Computed values

FeCr2Se4 in C2/m (ε_biax = +3% in the (010) plane, all other strains zero) was studied in MACE-MPA-0 (machine-learned potential), where its E_strain equals 10.35 meV/atom and its mean in-plane stress σ_∥ (positive = tensile) equals 2.800 GPa.

WMo3S6Se2 in P3m1 (+4.5% biaxial strain in the (0001) plane) was studied in PET-OMat-S+D3(BJ) (machine-learned potential), where its E_strain equals 53.80 meV/atom and its mean in-plane stress σ_∥ (positive = tensile) equals 10.12 GPa.

Within PBEsol, Sr4PtO6 in R-3c ([1-100] axis strained uniaxially by +1%) is found to have an E_strain of 0.474 meV/atom and an applied uniaxial stress (σ > 0 for tension) of 1.173 GPa.

Within PET-MAD-S 1.6 (machine-learned potential), Li7TaO6 in R3 (uniaxially strained by +4.5% along [0001], zero transverse strain) is found to have an E_strain of 10.09 meV/atom and an applied uniaxial stress (σ > 0 for tension) of 7.388 GPa.

Within PBE, a sheet of HfTi2Se6 (+1.2% uniaxial strain in its plane, at right angles to a shortest lattice vector) is found to have an E_strain of 0.579 meV/atom and a uniaxial stress (tension positive) of 0.538 N/m.

Within MACE-MPA-0+D3(BJ) (machine-learned potential), cristobalite-type boron phosphate (ε_biax = +1.6% in the (001) plane) is found to have an E_strain of 1.199 meV/atom and a mean in-plane stress σ_∥ (positive = tensile) of 1.140 GPa.

An isolated sheet of molybdic oxide (in-plane ε_xx = ε_yy = +0.75%) was studied in PET-OMAD-S (machine-learned potential), where its E_strain equals 0.969 meV/atom and its average in-plane stress σ_2D (+ tensile, − compressive) equals 1.127 N/m.

GaAlP2 in P-4m2 (+0.75% uniaxial strain along [001]) was studied in LDA, where its E_strain equals 0.314 meV/atom and its applied uniaxial stress (σ > 0 for tension) equals 0.693 GPa.

Within PBEsol, Sr2HfTiO6 in Amm2 (ε_biax = -2% in the (001) plane) is found to have an E_strain of 11.34 meV/atom and a mean in-plane stress σ_∥ (positive = tensile) of -6.939 GPa.

Sn3Ge in C2/m ([100] axis strained uniaxially by -0.75%) was studied in SevenNet-0 (machine-learned potential) (remark: doubtful: it relaxed to a cell whose proportions differ from the given one's by over 8%), where its E_strain equals 0.489 meV/atom and its applied uniaxial stress (σ > 0 for tension) equals -0.786 GPa.

NbReGe2Si2 in Cm (ε_biax = -0.5% in the (001) plane) was studied in MACE-MPA-0 (machine-learned potential), where its E_strain equals 0.743 meV/atom and its mean in-plane stress σ_∥ (positive = tensile) equals -1.673 GPa.

CaPb2Zr3O9 in P4mm (ε_biax = -1.5% in the (001) plane, all other strains zero) was studied in PET-MAD-S 1.6 (machine-learned potential), where its E_strain equals 6.837 meV/atom and its mean in-plane stress σ_∥ (positive = tensile) equals -5.215 GPa.

Within PBEsol, a sheet of W2MoS4Se2 (-1.5% biaxial strain in its plane) is found to have an E_strain of 7.570 meV/atom and an average in-plane stress σ_2D (+ tensile, − compressive) of -2.701 N/m.

Within RPBE, Cu2InAlO4 in C2/m (ε_biax = +0.5% in the (001) plane) is found to have an E_strain of 0.499 meV/atom and a mean in-plane stress σ_∥ (positive = tensile) of 1.247 GPa.

WSn3S8 in R-3m (-1.6% biaxial strain in the (0001) plane) was studied in PET-OMAD-S (machine-learned potential), where its E_strain equals 2.502 meV/atom and its mean in-plane stress σ_∥ (positive = tensile) equals -1.146 GPa.

beta-H2CdO2 (ε_biax = +1% in the (0001) plane, all other strains zero) was studied in MACE-MPA-0+D3(BJ) (machine-learned potential), where its E_strain equals 1.021 meV/atom and its mean in-plane stress σ_∥ (positive = tensile) equals 1.597 GPa.

Within r2SCAN, Ba2TiSnO6 in P4/mmm (-2.4% biaxial strain in the (100) plane) is found to have an E_strain of 17.58 meV/atom and a mean in-plane stress σ_∥ (positive = tensile) of -9.173 GPa.

Within PET-MAD-S 1.6 (machine-learned potential), GeScInSe4 in I-4m2 (ε_biax = +3% in the (001) plane) is found to have an E_strain of 17.57 meV/atom and a mean in-plane stress σ_∥ (positive = tensile) of 3.597 GPa.

InAlO3 in R3c (ε_biax = -1% in the (0001) plane) was studied in PBE, where its E_strain equals 3.138 meV/atom and its mean in-plane stress σ_∥ (positive = tensile) equals -4.539 GPa.

Within vdW-DF2, LiCuS2 in Pnnm (ε_biax = -4.5% in the (010) plane) is found to have an E_strain of 18.90 meV/atom and a mean in-plane stress σ_∥ (positive = tensile) of -3.812 GPa.

Within PBEsol, GeSi15 in Amm2 (ε_biax = -1.6% in the (010) plane) is found to have an E_strain of 6.648 meV/atom and a mean in-plane stress σ_∥ (positive = tensile) of -3.319 GPa.

Co2InSb in P2_1 ([001] axis strained uniaxially by +1.5%) was studied in r2SCAN, where its E_strain equals 1.166 meV/atom and its applied uniaxial stress (σ > 0 for tension) equals 1.675 GPa.

Within MACE-MPA-0+D3(BJ) (machine-learned potential), Na2ClBr in R-3m (ε_biax = +2% in the (10-10) plane, all other strains zero) is found to have an E_strain of 3.177 meV/atom and a mean in-plane stress σ_∥ (positive = tensile) of 1.026 GPa.

RbCdSb in P4/nmm (ε_biax = -1.2% in the (001) plane) was studied in PET-OMAD-S+D3(BJ) (machine-learned potential), where its E_strain equals 1.451 meV/atom and its mean in-plane stress σ_∥ (positive = tensile) equals -0.638 GPa.

Mo4Re in C2/m (ε_biax = -1% in the (001) plane) was studied in PET-OMat-S (machine-learned potential), where its E_strain equals 4.055 meV/atom and its mean in-plane stress σ_∥ (positive = tensile) equals -4.198 GPa.

Within MACE-MPA-0 (machine-learned potential), Hg4ZnSe5 in R3m ([0001] axis strained uniaxially by +1%) is found to have an E_strain of 0.564 meV/atom and an applied uniaxial stress (σ > 0 for tension) of 0.618 GPa.

beta-silicon nitride (+2.25% shear, axes [0001] and [11-20]) was studied in PET-OMAD-S (machine-learned potential), where its E_strain equals 1.450 meV/atom and its shearing stress (τ) equals 2.079 GPa.

Within GFN1-xTB (tight binding), W3HfS8 in P-6m2 (ε_biax = -3% in the (0001) plane) is found to have an E_strain of 22.66 meV/atom and a mean in-plane stress σ_∥ (positive = tensile) of -7.032 GPa.

Within GFN1-xTB (tight binding), a sheet of WSSe (-0.8% biaxial strain in its plane) is found to have an E_strain of 1.608 meV/atom and an average in-plane stress σ_2D (+ tensile, − compressive) of -1.079 N/m.

luzonite-type In3GaAs4 in P-43m (+3% biaxial strain in the (001) plane, other dimensions held) was studied in PBEsol, where its E_strain equals 17.25 meV/atom and its mean in-plane stress σ_∥ (positive = tensile) equals 3.422 GPa.

Within PBEsol, YSc3InN5 in R3m (+1.5% shear, axes [1-100] and [0001]) is found to have an E_strain of 0.930 meV/atom and a shearing stress (τ) of 1.652 GPa.

Li3FeN2 in Ibam (+1.2% uniaxial strain along [010]) was studied in PET-OMat-S (machine-learned potential), where its E_strain equals 0.849 meV/atom and its applied uniaxial stress (σ > 0 for tension) equals 2.496 GPa.